| compound | space group | method | interband ε$_2$ at 0.5 eV | interband ε$_2$ at 0.75 eV | interband ε$_2$ at 1 eV | interband ε$_2$ at 1.25 eV | interband ε$_2$ at 1.5 eV | interband ε$_2$ at 2 eV |
|---|---|---|---|---|---|---|---|---|
| scandium rhodium silicide Sc$_4$Rh$_7$Si$_6$ | Im$\bar{3}$m, #229 | r²SCAN | 35 | 14 | 11 | 13 | 15 | 24 |